Q: What does r2SCAN+rVV10 give for P42/nmc HfO2(101) on P63/mmc WS2(0001)?
A: The work of separation per unit area is 0.354 J m-2, the shortest interfacial contact distance is 2.92 Å and the interface dipole potential is 0.0803 eV.

Task: estimate the r2SCAN+rVV10 result for Cmce Ga(111) grown on P-1 In4Sn3O12(001), coincidence cell 2.
Answer: shortest interfacial contact distance 1.88 Å and interface dipole potential -0.702 eV

Q: What does r2SCAN+rVV10 with HSE06 band edges give for Im-3m Ta(100)/P21/c HfO2(11-1) (remark: this method failed a lab check: a barrier's change between two metals on one substrate)?
A: The Schottky barrier to the conduction band is 1.35 eV and the Schottky barrier to the valence band is 4.32 eV.

Q: What does r2SCAN+rVV10 give for TeO2(101) with a Pt(111) overlayer (remark: this method failed a lab check: a work of adhesion's change between two substrates)?
A: The interface separation energy is 0.920 J m-2, the adhesion energy W_ad (capped at twice the metal's surface energy) is 0.921 J m-2 and the wetting angle is 124 deg.

Q: What does r2SCAN give for an Os3Ti gate on Al2O3 (remark: a learned potential made the glass; this method failed a lab check: effective work function on HfO₂)?
A: The Φ_m,eff is 4.55 eV.

Task: estimate the r2SCAN+rVV10 result for P-3m1 PdTe2(0001) on Pnma MoO3(100) (remark: this method failed a lab check: work of separation).
Answer: work of separation per unit area 0.369 J m-2

Q: What does r2SCAN give for the (105) surface of ErCo2B2 (space group I4/mmm) (no spin)?
A: The work function is 3.37 eV.

Task: estimate the r2SCAN+rVV10 result for F-43m CdS(110) grown on F-43m CdTe(110).
Answer: work of separation per unit area 0.273 J m-2, shortest interfacial contact distance 2.54 Å and interface dipole potential 0.488 eV

Q: What does HSE06 with spin-orbit coupling where it matters, averaged at 300 K give for orthorhombic In2BrCl (space group Amm2)?
A: The direction-averaged hole mass from HSE06 is 0.31 m0.

Task: estimate the r2SCAN+rVV10 result for ThO2(111) with a Sn(100) overlayer (remark: this method failed a lab check: a work of adhesion's change between two substrates).
Answer: interface separation energy 0.540 J m-2, adhesion energy W_ad (capped at twice the metal's surface energy) 0.539 J m-2 and wetting angle 95.3 deg

Task: estimate the r2SCAN+rVV10 result for γ-N.
Answer: volumetric mass density 1.15 g cm⁻³, formation energy ΔE_cp relative to the most competing phases -47 meV atom⁻¹ and atomisation energy per atom 4.83 eV per atom
In experiments on N (solid, P63/mmc), the cohesive energy is 4.94 eV per atom (at 298.15 K or the melting point, not 0 K). In experiments on N2 (solid), the density is 1.026 g/cm³ (solid).

Q: What does r2SCAN give for tetragonal nickel aluminum germanide Ni9AlGe2 (space group P4/mmm)?
A: The volumetric mass density is 8.81 g cm⁻³, the formation energy ΔE_cp relative to the most competing phases is 0 meV atom⁻¹, the atomisation energy per atom is 4.74 eV per atom and the N(E_F) is 0.58 per eV per atom.

Task: estimate the r2SCAN+rVV10 result for F-43m InSb(110) on F-43m BAs(110).
Answer: work of separation per unit area 0.983 J m-2, shortest interfacial contact distance 2.34 Å and interface dipole potential -0.670 eV

Q: What does r2SCAN give for ZrTa3Re4 (space group P4/mmm)?
A: The magnetization M is 0.00 μ_B/atom.

Task: estimate the r2SCAN+rVV10 result for Immm CsS(011) grown on Pnma CaSnO3(001).
Answer: work of separation per unit area 0.534 J m-2, shortest interfacial contact distance 2.92 Å and interface dipole potential -1.82 eV

Task: estimate the r2SCAN+rVV10 with HSE06 band edges result for P63/mmc Tm(0001)/P42/mnm MgF2(100) (remark: this method failed a lab check: a barrier's change between two metals on one substrate; 4f levels left out).
Answer: Schottky barrier to the conduction band 2.02 eV and Schottky barrier to the valence band 7.61 eV

Task: estimate the r2SCAN result for monoclinic thallium strontium indium oxide TlSrInO4 (space group P21/m).
Answer: mean atomic volume 13.9 A^3/atom

Task: estimate the r2SCAN+rVV10 result for Fm-3m ScSb(100) grown on P42/mnm ZnSb2O6(100) (remark: this method failed a lab check: work of separation).
Answer: work of separation per unit area 1.85 J m-2

Task: estimate the PBEsol result for tetragonal Be2GeO4 (space group I-42d).
Answer: ΔH_f -2.29 eV per atom

Task: estimate the r2SCAN+rVV10 result for Fm-3m Li2S(110) on I-42d CuInS2(101), fit 2.
Answer: work of separation per unit area 0.552 J m-2, shortest interfacial contact distance 2.32 Å and interface dipole potential -1.06 eV

Q: What does HSE06 with r2SCAN's spin-orbit shift give for WSSe/PtTeSe bilayer?
A: The calculated E_g(PtTeSe) is 1.13 eV and the calculated E_g(WSSe) is 1.90 eV.

Q: What does r2SCAN+rVV10 give for Fm-3m Au(111) grown on P3121 AlPO4(0001)?
A: The shortest interfacial contact distance is 2.33 Å and the interface dipole potential is -1.79 eV.

Q: What does r2SCAN+rVV10 with HSE06 band edges give for the Fm-3m MgO(100)/Fm-3m CrN(100) interface?
A: The VBM of MgO relative to CrN is -3.18 eV and the CBM of MgO relative to CrN is 1.89 eV.

Task: estimate the r2SCAN result for cubic Hf2ReZn intermetallic (space group Fm-3m).
Answer: mean atomic volume 17.7 A^3/atom

Q: What does r2SCAN give for a HfPt gate on ZrO2 (remark: a learned potential made the glass)?
A: The work function Φ of the detached electrode is 3.72 eV and the W_sep (unrelaxed) is 4.07 J m-2.

Task: estimate the r2SCAN+rVV10 result for R-3m RbLuO2(0001) grown on R-3m KLuS2(10-14), coincidence cell 4.
Answer: work of separation per unit area 0.176 J m-2, shortest interfacial contact distance 3.58 Å and interface dipole potential -0.860 eV

Task: estimate the r2SCAN+rVV10 result for P-3m1 MgI2(0001) grown on Immm Sr2PdO3(001).
Answer: work of separation per unit area 0.297 J m-2, shortest interfacial contact distance 3.50 Å and interface dipole potential -0.0195 eV

Task: estimate the r2SCAN result for Mo on GaAs(110).
Answer: interfacial energy γ 1.29 J m-2

Q: What does r2SCAN+rVV10 with HSE06 band edges give for I4/mcm Ni2B(101)/Fm-3m CaO(100) (remark: this method failed a lab check: a barrier's change between two metals on one substrate)?
A: The Schottky barrier to the conduction band is 2.16 eV and the Schottky barrier to the valence band is 3.15 eV.

Q: What does r2SCAN+rVV10 give for F-43m ZnS(100) grown on I41/a SrWO4(001)?
A: The work of separation per unit area is 0.831 J m-2, the shortest interfacial contact distance is 2.16 Å and the interface dipole potential is 0.975 eV.

Q: What does r2SCAN+rVV10 give for P4/nmm LaOBr(001) grown on P4/nmm ThOTe(001)?
A: The work of separation per unit area is 0.436 J m-2, the shortest interfacial contact distance is 3.69 Å and the interface dipole potential is 0.000896 eV.

Q: What does r2SCAN+rVV10 with HSE06 band edges give for GaTe monolayer contacted by ZrSiSe (remark: this method failed a lab check: a barrier's change between two contacts, against spectra)?
A: The Schottky barrier to the conduction band is 1.34 eV and the Schottky barrier to the valence band is 0.779 eV.